With DD-PBE0 on HSE06 geometries, we obtain for interstitial Nb in diamond cubic Si in Fd-3m (charge +1, spin 1, about C3v symmetry, nucleus: Nb with 10 Si at 2.44 to 2.81 Å, part of the defect and with the most spin) (remark: transition-metal guests' couplings missed their lab check; sensitive to the k-mesh; much of the isotropic part may be the PAW potential's error; the PAW potential put a test molecule's isotropic part far off; the orbital term is left out, and may be large) a ⁹³Nb isotropic hyperfine coupling constant of -44.4 MHz.

With PBEsol on HSE06 geometries, we obtain for a niobium atom occupying a silicon lattice site (Nb_Si) in low quartz (SiO2) (charge 0, spin 1/2, about C2 symmetry, nucleus: Nb with 4 O at 1.89 to 1.90 Å, part of the defect and with the most spin) (remark: transition-metal guests' couplings missed their lab check; much of the isotropic part may be the PAW potential's error; the PAW potential put a test molecule's isotropic part far off; the orbital term is left out, and may be large) a ⁹³Nb isotropic hyperfine coupling constant of 395 MHz.